Simulation summary

Calculations on ordered AlSb0.25As0.75 [P-43m] with PBE0 yield a calculated smallest direct gap of 2.097 eV.
Calculations on FeB2 [Pnma] (biaxially strained by -2% in the (010) plane) with GW (G0W0@PBE) yield a calculated smallest direct gap of 0.707 eV.